Computed values

* monoclinic ScNdTe6 [#6]: r2SCAN+rVV10 density 6.15 g/cm3, formation energy with respect to competing phases 159 meV per atom, DOS(E_F) 0.43 per eV per atom
* orthorhombic CrCs2Te2 [#72], (0 1 0) slab: r2SCAN meta-GGA workfunction 2.27 eV
* PtGa [Pnma], (011) surface: r2SCAN meta-GGA surface formation energy 1.07 J/m2
* trigonal Al2La3I4 [#164]: r2SCAN, from the optical spectrum Drude plasma frequency 2.29 eV
* hexagonal BeHf3B5 [#189], spin-orbit: if heavy: the Boltzmann equation for a metal (on r2SCAN's electron-phonon coupling, with PBEsol's spin-orbit correction) phonon-limited electrical resistivity at 300 K 8.39 μΩ·cm, phonon-limited resistivity at 300 K along the most conductive direction (r2SCAN, with any spin-orbit correction) 7.59 μΩ·cm, resistivity anisotropy ρ_max/ρ_min (r2SCAN, with any spin-orbit correction) 1.40, r2SCAN electron mean free path at 300 K, including any spin-orbit correction 19.0 nm, Drude relaxation time at 300 K (r2SCAN, with any spin-orbit correction) 22.8 fs, r2SCAN resistivity of a square wire of width 8 nm at 300 K, including any spin-orbit correction 23.2 μΩ·cm
* BaInTeI [R3m], temperature: 300: Boltzmann equation in PET-MAD, on a structure that the potential relaxed and DFT didn't MLIP-predicted mean relative line width of the phonon modes at 300 K from the Peierls-Boltzmann equation 4.10 %
* monoclinic Ta3Y2Ge4 [#14]: anisotropic Eliashberg theory in r2SCAN anisotropic Eliashberg T_c (r2SCAN) 0.0 K
* trigonal ZnLi2SeS [#156]: r2SCAN, of the electrons alone, at long wavelengths birefringence Δn 0.077, index of refraction 2.264
* hexagonal CoGe [#191]: DFT (PBEsol) K_0 182 GPa
* tetragonal AlGa3Sb2As2 [#115], start: r²SCAN, carriers: holes: G0W0 from r2SCAN G0W0 hole effective mass along the lightest direction 0.19 m_0, m_h* (G0W0, heaviest direction) 0.50 m_0, assured DOS mass m_d* for holes from G₀W₀ 0.22 m_0, G0W0 Fermi surface complexity factor for holes 0.9, assured hole complexity factor (G0W0) 0.9
* rhombohedral Re2TaTi [#166]: Meep, on r2SCAN wire-grid polarization extinction ratio (PER) at 365 nm 54.5 dB, WGP transmittance T at λ = 365 nm 57 %
* tetragonal Zn4MgO5 [#87]: r2SCAN meta-GGA atomic volume 9.6 Å³/atom